Calculated properties

HSE06 predicts that a neutral vacant tin site (site 1 of 2) in monoclinic GeSiCSn (#6) (pure-element reservoirs, 32-atom supercell) (remark: doubtful: it includes the strain energy of another functional's geometry) has an E_f of 0.10 eV.
r2SCAN predicts that neutral antisite calcium on the cadmium sublattice in orthorhombic CaPdCd (#62) (pure-element reservoirs, 24-atom supercell) has an E_f of 0.39 eV.
HSE06 predicts that aluminum-site copper in vanadium aluminium carbide MAX phase (#194) (25% Cu doping) has a DOS within ~0.4 eV of EF of 0.420 states/eV per atom.
BEEF-vdW predicts that the (010) surface plane of monoclinic Zr₂S₃ (#12) (21.4 Å thin film) has a workfunction of 4.42 eV.
HSE06 predicts that a (101) film of Nb2Co (about 10 Å thick, with Ni for the outermost Co) has a workfunction of 4.03 eV.
HSE06 predicts that tetragonal VZnGa₂ (#119) has a calculated VBM–CBM gap of 0.00 eV.
HSE06+D3 predicts that an atomically thin sheet of rhombohedral PtSSe (#166) (layer number N = 1) (remark: doubtful) has a CBM depth below vacuum of 3.84 eV.
HSE06 gives Sn substituting for Sb (site 2 of 5) in In4Ga4As3Sb5 (Pmm2) (1 in 10) a calculated E_gap (HOMO-LUMO) of 0.000 eV.
r²SCAN+rVV10 predicts that iron-site platinum in tetragonal ZrTiFe₂Ir₂Al₂ (#115) (1 out of 8) (remark: doubtful) has a total spin moment ms of the cell of 0.185 μ_B and a largest local magnetic moment (spin contribution) of 1.591 μ_B.
HSE06 gives the (100) surface of HgTlCl (P4/nmm) (6.5 Å film) a calculated VBM–CBM gap of 2.46 eV.
r2SCAN gives the (010) surface of WRh5 (Amm2) (5.4 Å film) a DOS within ~0.2 eV of EF of 1.426 states/eV per atom.
r2SCAN gives a neutral vacant cobalt site in cubic YHfCo₄ (#216) (periodic cell with 24 atoms) a DOS within ~0.4 eV of EF of 0.839 states/eV per atom, an electron spin polarization in an energy window around EF of -35.04 % and a largest local magnetic moment (spin contribution) of 1.492 μ_B.
r2SCAN predicts that trigonal RuAgCu₂ (#156) (remark: doubtful; without LO-TO splitting) has a highest phonon wavenumber at q = 0 (without LO–TO splitting) of 243 cm⁻¹.
r2SCAN gives a neutral Pt vacancy (site 1 of 4) in V2Pt9Zn (P4/mmm) (48-atom cell, from the pure elements) an E_f of 1.45 eV.
r2SCAN gives Zn substituting for Al (site 1 of 3) in AgAl (P3m1) (16.7% Zn) an a of 2.915 Å, a unit-cell edge length c of 13.34 Å, a mean distance between the dopant and its 12 nearest neighbours of 2.827 Å and a ΔV/V (per-atom volumes) of -0.927 %.
r2SCAN gives the (001) surface plane of cubic Ta₃Al₂C (#213) (7.0 Å thin film) a workfunction of 4.03 eV.
MACE-MPA-0 (machine-learned potential) gives a neutral vacant sodium site (site 3 of 4) in triclinic sodium orthotitanate (#2) (pure-element reservoirs, 36-atom supercell) an E_f of 2.54 eV.
r2SCAN gives the (10-11) surface plane of rhombohedral Pd₂AuBi₄ (#166) (11.8 Å thin film) a workfunction of 4.17 eV.
MACE-MPA-0 (machine-learned potential) gives hexagonal LaIrSn (#189) a V/N of 23.4 Å³/atom.
rev-vdW-DF2 predicts that Pt4SSe5Te2 (Pm) (remark: doubtful) has a DOS within ~0.4 eV of EF of 0.315 states/eV per atom.
HISS predicts that orthorhombic ordered InTe₀.₇₅S₀.₂₅ (#42) has an electron band mass of 0.43 m_e.
r2SCAN gives tetragonal Sc₄MgZnGa₂ (#123) a DOS within ~0.4 eV of EF of 0.617 states/eV per atom and an enthalpy of mixing ΔH_mix from the Fm-3m end members Sc₂ZnGa and Sc₂MgGa of -0.915 meV/atom.
PBEsol predicts that Mg2Sc6N (Fm-3m) has a DOS within ~0.2 eV of EF of 1.130 states/eV per atom, a G_VRH of 41.74 GPa, a polycrystalline Young's modulus (Hill) of 103.2 GPa, a single-crystal elastic constant C11 of 96.71 GPa, a single-crystal elastic constant C12 of 49.41 GPa and a single-crystal elastic constant C44 of 61.05 GPa.
r2SCAN predicts that the (110) surface of Ta5Mo4Co (P4/mmm) (4.5 Å film) has a workfunction of 4.58 eV.
HSE06 predicts that a neutral vacant silicon site (site 2 of 4) in orthorhombic Co₃Ni₃Si₄ (#25) (pure-element reservoirs, 30-atom supercell) (remark: doubtful: it includes the strain energy of another functional's geometry) has an E_f of 1.72 eV.
PBEsol gives the (11-20) surface plane of rhombohedral HfZrCS (#160) (6.7 Å thin film) a surface energy γ of 2.57 J/m².
r2SCAN gives the (11-20) surface plane of hexagonal VFeSb (#194) (8.7 Å thin film) (remark: doubtful) a mean nearest-neighbor separation of 2.598 Å, a vertical distance between the film's topmost and bottommost nuclei of 7.578 Å and a shortest nearest-neighbor distance of 2.518 Å.
MACE-MPA-0 (machine-learned potential) predicts that arsenic-site phosphorus (site 3 of 7) in monoclinic In₆GaAs₇ (#8) (1 out of 21) has a substitution energy of -0.02 eV.
LDA gives sodium-site lead (4-fold site) in monoclinic Na₂Ga₂O₂SSe (#6) (1 out of 8) a calculated widest band gap in the vicinity of the Fermi level of 1.812 eV and a calculated E_gap (HOMO-LUMO) of 0.027 eV.
HSEsol predicts that the (110) surface plane of cubic HfIrCoIn (#216) (4.5 Å thin film) (remark: doubtful) has a workfunction of 3.99 eV.
PBEsol predicts that iron-site gallium in tetragonal K₂FeGeTe₄ (#121) (1 out of 4) (remark: doubtful: the moment doesn't fit the electron count, so bands are partly filled on this k-mesh) has a total spin moment ms of the cell of 11.25 μ_B and a largest local magnetic moment (spin contribution) of 3.223 μ_B.
PBEsol gives La6SbBiAs4 (C2) an average distance from Bi to its 6 nearest neighbors of 3.206 Å and an average distance from As to its 6 nearest neighbors of 3.088 Å.